| compound | system | theory | remark | outward kinetic energy left to the Br once it has escaped (estimated after a recoil of 5.838 eV) [eV] | outward kinetic energy left to the Br once it has escaped (estimated after a recoil of 7.29 eV) [eV] |
|---|---|---|---|---|---|
| amorphous HfO2 loaded with 0.8 nm⁻² HBr, starting from the bare surface | recoil ejection of Br from the surface, Br knocked outward at 0° to the surface normal, no atom higher, 1 Br-Hf bond to the substrate, 1.19 nm² supercell at 0 K | r2SCAN molecular dynamics | not checked against measurements; a learned potential made the glass | 0.34 | 1.84 |